{"compound": "reaction Ni(Me-amd)2* → Ni(Me-amd)* + Me-amd* on Al/Ni-terminated NiAl(110) precovered with 4.9 CN per nm²", "system": "1.64 nm² cell, Me-amd: N,N'-dimethylacetamidinate", "method": "optB88-vdW//rev-vdW-DF2", "remark": "the same calculation in rev-vdW-DF2 missed its lab check on clean surfaces' barriers; the saddle has no imaginary mode on a rigid slab; the barrier may be too low, as DFT didn't follow the whole path; it binds differently on the clean surface; the clean surface's cell may differ in width", "coverage-induced shift of the transition-state energy from its clean-surface value, both relative to the gas phase [eV]": 0.08}
{"compound": "an α-In2Se3-type monolayer of In2S3", "system": "at +2% biaxial strain, in a form with sixfold metals and the middle anion moved towards a lower metal, on the polar form's lattice", "method": "DFT (PBEsol)", "remark": "not checked against measurements", "energy measured from that of the polar configuration [meV per 5-atom cell]": 28.05}
{"compound": "pristine CoO(100) surface", "system": "top Co atom (originally bonded to 5 O) carrying 1 hfac (the surface has 1 H on its O atoms), cell area 1.42 nm²", "method": "r2SCAN+rVV10", "atoms-in-molecules (AIM) Bader charge of Co [e]": 1.35, "total ligand charge from Bader analysis [e]": -0.89, "outward relaxation of the Co atom [Å]": 0.07, "shortest cobalt–surface bond length [Å]": 2.08, "residual coordination number of the Co atom to the surface": 4}
{"compound": "bare Mo(110)", "system": "reaction Ru(EtCp)2 → C14H17Ru* + H* (by C-H scission; Ru(EtCp)2 = bis(ethylcyclopentadienyl)ruthenium) at a full inhibitor layer of trimethoxy(propyl)silane (bound by Si(nPr)(OMe)3 → SiC5H13O2* + CH2O* + ½ H2; 2.0 per nm²), 1.54 nm² cell, gas at 10 Pa", "method": "transition-state theory on rev-vdW-DF2//r2SCAN+rVV10", "remark": "not checked against measurements; an unconfirmed saddle; with estimated vibrations", "activation energy for reaction out of the adsorbed state from the Arrhenius equation at 250 °C [eV]": 0.81, "log10[k(250 °C)/s⁻¹] for the adsorbed precursor state reacting": 5.1, "log10(k_−1/s⁻¹) for the reverse step at 250 °C": 5.5, "log10 of the probability of reaction per gas-surface collision at 250 °C": -7.6}
{"compound": "NH3/β-Ga2O3(010) (clean surface)", "system": "not dissociated, surface concentration 0.73E14 cm-2", "method": "RPBE-D3//r2SCAN+rVV10", "remark": "the surface is metastable, as it has a lower form", "ΔE_ads (negative means binding) [eV]": -1.67}
{"compound": "pristine W(110)", "system": "reaction HfCp(OMe)3 → C8H13HfO3* + H* (by C-H scission; HfCp(OMe)3 = (cyclopentadienyl)trimethoxohafnium) at a full inhibitor layer of acetylacetone (enol) (bound by Hacac → C5H7O2* + ½ H2; 2.7 per nm²), less one molecule per cell,, supercell area of 1.48 nm²", "method": "optB88-vdW//r2SCAN+rVV10", "remark": "not checked against measurements; from a constrained structure, not a true saddle", "transition-state energy relative to the separated reactants [eV]": -0.66, "transition-state energy relative to the adsorbed state [eV]": 1.22, "shift of the transition-state energy by the inhibitor, inhibited less uninhibited surface, each at its best site [eV]": 1.78}
{"compound": "Al (aluminium)", "space_group": "Fm-3m", "system": "freestanding 0.8 nm thick membrane with (100) surface orientation, made, 4-layer slab", "method": "DFT (r2SCAN)", "relaxed d_1,2 (top layer = 1) [Å]": 2.047, "relaxed d_2,3 (top layer = 1) [Å]": 2.068, "relaxed d_3,4 (top layer = 1) [Å]": 2.047}
{"compound": "N interstitial at the Σ5 (210)/[001] symmetric tilt GB in Cu3Au-type Al3Sc", "system": "one segregated atom for every 1.12 nm² of boundary", "method": "DFT (PBEsol)", "remark": "not checked against measurements", "Rice-Wang strengthening energy per solute atom (positive = strengthening, negative = embrittling), solute in its most stable site on either fracture surface [eV]": -0.65}
{"compound": "intermediate in the aqueous cleavage of the B-O bond of [B(OH)2(OOH)-OH]⁻ by H2O2 (keeping its O-O bond)", "system": "3 further explicit waters, etchant at 1 mol/L, dissociative path; at this point: with the bond broken and nothing in its place", "method": "B3LYP-D4/C-PCM", "B–O_LG distance (LG: leaving group) [Å]": 5.059}
{"compound": "ferroelectric o-phase (Pca21) Hf0.5Zr0.5O2 (001) layer between two grounded Pt (110) contacts", "system": "8 cation planes thick, ordered alloy, fcc Pt strained to fit the film, abrupt single-domain model, polarization counted from cubic fluorite, at the interface that the polarization points toward", "method": "r2SCAN+rVV10", "remark": "not checked against measurements; the electrode is strained by up to 5.7%; an electrode reconstructed; the film reconstructed here", "O(film)–Pt(electrode) contacts per unit interface area [per nm²]": 5.0, "d_min(O_film–Pt_electrode) [Å]": 2.09, "interatomic distance averaged over O(film)···Pt(electrode) contacts [Å]": 2.15, "Hf(film)–Pt(electrode) contacts per unit interface area [per nm²]": 10.1, "d_min(Hf_film–Pt_electrode) [Å]": 2.64, "interatomic distance averaged over Hf(film)···Pt(electrode) contacts [Å]": 2.97}
{"compound": "amorphous Al2O3 with 7.2 OH per 100 Å² of surface", "system": "reaction O-H* + MoO2Cl2 → O-MoO2Cl* + HCl at a full inhibitor layer of iodoethane (bound by EtI + H* → C2H5* + HI; 4.5 per nm²), supercell area of 1.11 nm²", "method": "rev-vdW-DF2//r2SCAN+rVV10", "remark": "not checked against measurements; one patch of a glass that a learned potential made; the slab has a lower form", "reaction energy with the products still adsorbed, referenced to the separated reactants [eV]": -0.31}
{"compound": "formation of MoO(N(CH3)2)F3 and SiH3F from MoOF4 and SiH3N(CH3)2 by gas-phase ligand exchange", "method": "PW6B95-D3(BJ)//ωB97X-D3(BJ)", "remark": "not checked against measurements", "ΔH_rxn at 298 K [kJ mol⁻¹]": -79.6}
{"compound": "pristine Ru(0001)", "system": "reaction Ru(dmbd)(CO)3 → C9H9O3Ru* + H* (by C-H scission; Ru(dmbd)(CO)3 = tricarbonyl(2,3-dimethylbutadiene)ruthenium) at a full inhibitor layer of butylphosphonic acid (bound by BuPO3H2 → PC4H10O3* + ½ H2; 5.7 per nm²), less one molecule per cell,, supercell area of 1.57 nm²", "method": "rev-vdW-DF2//r2SCAN+rVV10", "remark": "not checked against measurements; from a constrained structure, not a true saddle; the reference layer relaxed to a lower form", "transition-state energy relative to the separated reactants [eV]": 3.68, "transition-state energy relative to the adsorbed state [eV]": 4.03, "shift of the transition-state energy by the inhibitor, inhibited less uninhibited surface, each at its best site [eV]": 6.86}
{"compound": "the gas-phase oxidative addition CuCl + HCl → CuHCl2", "method": "ωB97X-D3(BJ)", "remark": "a species has a lower, rearranged form; a species is a high-lying triplet, not what would really form", "Cl–H distance in the product (broken bond) [Å]": 3.12, "Mayer bond order of the broken Cl-H bond in the product": 0.05, "interatomic distance R(Cu-Cl) of the newly created bond in the product [Å]": 2.07, "BO_Mayer(Cu–Cl) of the new bond in the product": 1.03, "interatomic distance R(Cu-H) of the newly created bond in the product [Å]": 1.65, "BO_Mayer(Cu–H) of the new bond in the product": 0.55}
{"compound": "surface reaction C2H4(a) → CH2CH(a) + H(a) on the Si termination of TiSi(210) (unit cell axes b < c < a)", "method": "harmonic transition-state theory on r2SCAN+rVV10//rev-vdW-DF2", "remark": "the same calculation in rev-vdW-DF2 missed its lab check on barriers", "log10 of the forward rate constant in s⁻¹ at 200 °C": 4.6, "log10 of the forward rate constant in s⁻¹ at 300 °C": 6.1, "log10 of the forward rate constant in s⁻¹ at 400 °C": 7.1, "log10(k_rev/s⁻¹) at 300 °C, per site at unit coverages": 4.1, "log10 of the reactive sticking coefficient at 300 °C": -3.3}
{"compound": "bimolecular gas-phase exchange MoBr4 + SiH2Cl2 → MoBr3Cl + SiH2BrCl", "method": "transition-state theory with Eckart tunneling on PBE0-D3(BJ)//ωB97X-D3(BJ)", "remark": "not checked against measurements", "common logarithm of the high-pressure limiting rate coefficient in cm³ molecule⁻¹ s⁻¹ at 100 °C": -24.8, "common logarithm of the high-pressure limiting rate coefficient in cm³ molecule⁻¹ s⁻¹ at 200 °C": -22.6, "common logarithm of the high-pressure limiting rate coefficient in cm³ molecule⁻¹ s⁻¹ at 300 °C": -21.1, "common logarithm of the high-pressure limiting rate coefficient in cm³ molecule⁻¹ s⁻¹ at 400 °C": -20.1}
{"compound": "clean TiN(100) versus NH2/NH-terminated amorphous Si3N4 (4.3 and 4.3 nm⁻², respectively)", "system": "initial uptake of bis(ethylcyclopentadienyl)ruthenium after the inhibitor bis(dimethylamino)dimethylsilane (100 Pa; a full layer wherever it stays), partial pressure of the precursor: 10 Pa", "method": "transition-state theory on optB88-vdW//r2SCAN+rVV10 (no better than guessing on published processes)", "remark": "r2SCAN+rVV10 missed its lab check on sticking probabilities; first steps on ideal surfaces, not a film's selectivity; one patch of a glass that a learned potential made; the limits are for a further step that takes 1 s or no time; the slab has a lower form; this approach missed its lab check on selectivity; uptake on Si3N4 is rough; uptake on TiN(100) is rough", "lower-bound estimate of the decadic logarithm of the uptake-rate ratio of TiN(100) to Si3N4 at 350 °C": 9.8, "log10(r_TiN(100)/r_Si3N4) upper bound (350 °C)": 11.8}
{"compound": "Pd2As", "space_group": "P-62m", "system": "r2SCAN structure", "method": "LAK", "ballistic-limit conductance per cross-sectional area, current crossing the (0001) plane [×10¹⁵ S/m²]": 0.497, "ballistic-limit conductance per cross-sectional area, current crossing the (10-10) plane [×10¹⁵ S/m²]": 0.524, "ballistic-limit conductance per cross-sectional area, current crossing the (11-20) plane [×10¹⁵ S/m²]": 0.532, "ballistic-limit conductance per cross-sectional area, current crossing the (10-11) plane [×10¹⁵ S/m²]": 0.498}
{"compound": "InGaZnO4 in a low-density amorphous state at 5.53 g/cm³", "system": "O atom (bonded to 3 In and 1 Zn; 3.64 Å from the defect) at an O vacancy (charge 0; the missing O was bonded to 3 In and 1 Zn; nearest metals In at 1.7 Å, Zn at 2.0 Å, In at 2.5 Å, In at 2.9 Å and In at 2.9 Å)", "method": "DFT (r2SCAN)", "remark": "such values missed their lab check; a learned potential made the glass; the sign means little, as η is near 1", "¹⁷O quadrupole coupling constant (C_Q) [MHz]": 2.14, "quadrupole asymmetry parameter η": 0.96}
{"compound": "cyclo[C(CHCH)CHCHCHCH](ads) → cyclo[C(CHC)CHCHCHCH](ads) + H(ads) over Al-terminated RuAl (100)", "method": "RPBE//rev-vdW-DF2", "remark": "not checked against measurements", "reaction energy E_rxn, non-interacting separate adsorbates [eV]": 0.91}
{"compound": "β-Si3N4", "space_group": "P63/m", "system": "N on Si's site, charge 0, spin 1/2, about C1 symmetry, nucleus: N with 3 N at 1.41 to 1.44 Å, part of the defect and with the most spin", "method": "hybrid DFT (HSE06)", "p-orbital spin population in the atom's PAW sphere [electrons]": 0.356}
{"compound": "one Cs atom on free-standing monolayer 1T-PtSe2 with one Se vacancy in the upper face", "method": "rev-vdW-DF2 on r2SCAN+rVV10 geometries", "remark": "not checked against measurements", "energy barrier for penetration through the sheet from above, measured from the landing site [eV]": 5.05, "ΔE‡ for upward passage through the sheet, relative to the landing site on the lower face [eV]": 4.56}
{"compound": "amorphous SiO2 after drying, with 1.4 free OH/nm² and exposed, strained Si centers", "system": "O atom (bonded to Mo) of intact adsorbed MoOCl4, adsorbate coverage of 0.69 per nm²", "method": "r2SCAN ΔSCF on r2SCAN+rVV10 geometries", "remark": "not checked against measurements; one small patch, and a learned potential made the glass; the surface is metastable, as it has a lower form; at best metastable, as a reacted form is lower; less sure, as electrons probably drifted into a level that the hole pulls down", "O 1s XPS chemical shift referenced to the O atom bonded to Mo in the free MoOCl4 molecule [eV]": -0.57, "O 1s BE shift due to final-state effects, referenced to O bound to Mo in MoOCl4 vapor [eV]": -0.96}
{"compound": "diffusion of the interstitial C in bulk θ-CuAl2", "method": "DFT (PBEsol)", "remark": "not checked against measurements", "migration energy barrier [eV]": 0.72}
{"compound": "monoclinic hafnium dioxide", "system": "point defect Mo(i), spin-polarized, total moment 1 μB at charge state +3 and 2 μB at charge state +2, not the lowest-energy structure but a metastable one at charge state +3", "method": "HISS", "remark": "such values missed their lab check", "lattice relaxation energy in charge state +3, starting from the relaxed structure of charge state +2 [eV]": 1.03, "Huang–Rhys S of the final charge state +3 after a vertical transition at the geometry of charge state +2": 22, "effective mode energy in charge state +3, one-dimensional +3/+2 configuration coordinate [meV]": 41, "lattice relaxation energy in charge state +2, starting from the relaxed structure of charge state +3 [eV]": 1.03, "Huang–Rhys S of the final charge state +2 after a vertical transition at the geometry of charge state +3": 23, "effective mode energy in charge state +2, one-dimensional +3/+2 configuration coordinate [meV]": 39}
{"compound": "an O vacancy with added F near the interface of SiO2 on Si0.75Ge0.25(001) strained to Si", "system": "1.8 Å into the amorphous SiO2 from interface 1", "method": "hybrid DFT (HSE06)", "remark": "one site in one model; this method missed its lab check", "0/-1 CTL relative to the Si0.75Ge0.25 VBM [eV]": 0.76}
{"compound": "Cl:Si(111) surface", "system": "reaction GeH4(g) + Cl* → GeH3* + HCl(g) (exchange with a surface group; the two bonds swap partners) at a surface Si atom, simulation cell of area 1.15 nm²", "method": "r2SCAN+rVV10", "remark": "not checked against measurements", "barrier height ΔE‡ referenced to the adsorbed reactant state [eV]": 3.22, "transition-state energy relative to the separated reactants [eV]": 3.08, "transition-state energy relative to the adsorbed products [eV]": 2.74, "overall kinetic barrier (largest E_later − E_earlier over all pairs of states, counting desorption) [eV]": 3.22}
{"compound": "an O vacancy near the interface of orthorhombic Hf0.5Zr0.5O2(100) on amorphous SiO2", "system": "5.9 Å into the orthorhombic Hf0.5Zr0.5O2 from interface 1, total charge +1, reaction: H in the O vacancy → the vacancy + H on a nearby anion", "method": "DFT (r2SCAN)", "remark": "one path at one site in one model; not checked against measurements", "barrier for the forward reaction [eV]": 2.89, "E_a,rev [eV]": 0.03, "ΔE = E_final − E_initial [eV]": 2.85}
{"compound": "SiI3OCH(CH3)2 on (131)-oriented C54 TiSi2 with a mixed Si/Ti terminating layer (crystal axes chosen so that a < b < c)", "method": "r2SCAN+rVV10//rev-vdW-DF2", "remark": "the same calculation in rev-vdW-DF2 missed its lab check; an adsorbate has partly split; some starts fell apart, so it may be short-lived", "binding energy to the surface (negative if bound) [eV]": -2.80, "formation energy w.r.t. CH4(g), H2O(g), SiH4(g), HI(g) and H2(g) [eV]": -3.53}
{"compound": "substitutional nitrogen impurity (N_O) in an amorphous oxide of In and Ga in the atomic ratio 2:1", "system": "Q = 0, N coordination: 1 × Ga at 1.89 Å, 2 × In at 2.17, 2.29 Å", "method": "DFT (r2SCAN)", "remark": "a learned potential made the glass", "QTAIM charge of that N atom [e]": -1.10}
{"compound": "gas-phase adduct of MoCl4 with Si2H6 preceding oxidative addition to form Mo(SiH3)2Cl4", "system": "S = 1", "method": "r2SCAN-D4//ωB97X-D3(BJ)", "remark": "not checked against measurements", "relative enthalpy ΔH at 298 K (isolated reactants taken as zero) [kJ mol⁻¹]": -9.2}
{"compound": "the gas-phase reaction MoOF4 + HOSiH2OSiH2OH → Mo(OSiH2OSiH2OH)(OH)F4", "system": "second reactant: a molecular model of a pair of neighbouring silanols; surface modeled: silica", "method": "ωB97M-V//ωB97X-D3(BJ)", "remark": "not checked against measurements", "ΔH_rxn at 298 K [kJ mol⁻¹]": 0.8, "Gibbs free energy of the products relative to the reactants at 100 °C and 1 bar [kJ mol⁻¹]": 73.4, "Gibbs free energy of the products relative to the reactants at 200 °C and 1 bar [kJ mol⁻¹]": 93.2, "Gibbs free energy of the products relative to the reactants at 300 °C and 1 bar [kJ mol⁻¹]": 112.8, "Gibbs free energy of the products relative to the reactants at 400 °C and 1 bar [kJ mol⁻¹]": 132.3}